Q: What does r²SCAN give for Pr₂S₅Th (Pnma, No. 62)?
A: The polaron effective mass m_p* (holes) is 1.2 mₑ.

Task: estimate the r2SCAN+rVV10 and r2SCAN result for AgInSe₄Sn (I-4, No. 82).
Answer: polaron effective mass m_p* (holes) 0.74 mₑ

Q: What does r²SCAN give for CdClS₂Sb (Pnma, No. 62)?
A: The polaron effective mass m_p* (holes) is 5.4 mₑ.

Task: estimate the r²SCAN result for InLa₂O₆Y (P2₁/c, No. 14).
Answer: polaron effective mass m_p* (holes) 3.6 mₑ

Task: estimate the r²SCAN result for As₃Cd₂PSi₂ (C2, No. 5).
Answer: polaron effective mass m_p* (holes) 0.25 mₑ

Q: What does r²SCAN give for B₂Cu₂SSe₃ (C2, No. 5)?
A: The polaron effective mass m_p* (holes) is 0.48 mₑ.

Task: estimate the r²SCAN result for Al₂N₄Sr₃ (C2/c, No. 15).
Answer: polaron effective mass m_p* (holes) 2.9 mₑ

Task: estimate the r²SCAN result for gold(III) oxide (Fdd2, No. 43).
Answer: polaron effective mass m_p* (holes) 2.7 mₑ

Task: estimate the r²SCAN result for Co₄Se₈Sn (F-43m, No. 216).
Answer: polaron effective mass m_p* (holes) 5.9 mₑ

Task: estimate the r²SCAN result for CdCu₂S₂Se₂Si (Fmm2, No. 42).
Answer: polaron effective mass m_p* (holes) 0.89 mₑ